Sr4SnRuO8 (P4/mmm) by r²SCAN → interband part of Im ε(ω) at a photon energy of 0.5 eV 0.01, interband part of Im ε(ω) at a photon energy of 0.75 eV 0.00, interband part of Im ε(ω) at a photon energy of 1 eV 0.00, interband part of Im ε(ω) at a photon energy of 1.25 eV 0.00, interband part of Im ε(ω) at a photon energy of 1.5 eV 0.01, interband part of Im ε(ω) at a photon energy of 2 eV 0.11
Zn2LaGe2 (No. 139) by r²SCAN → interband part of Im ε(ω) at a photon energy of 0.5 eV 25, interband part of Im ε(ω) at a photon energy of 0.75 eV 34, interband part of Im ε(ω) at a photon energy of 1 eV 23, interband part of Im ε(ω) at a photon energy of 1.25 eV 18, interband part of Im ε(ω) at a photon energy of 1.5 eV 22, interband part of Im ε(ω) at a photon energy of 2 eV 27